Computed values

| Formula | Space group | System | Theory | Calculated band gap [eV] |
|---|---|---|---|---|
| tetragonal ZrHfN2O | I4mm | - | hybrid DFT (HSE06) | 2.86 |
| rhombohedral Zn5CdSe3S3 | R3 | 1 + 1 superlattice | hybrid DFT (HSE06) | 2.34 |